Computed values

| formula | symmetry | system | method | work function Φ [eV] |
|---|---|---|---|---|
| ZrCuGe | Pnma | (210) surface | r2SCAN | 4.2 |
| Nb₆SnBi(211) slab | Pm3̄ | - | PBEsol | 3.9 |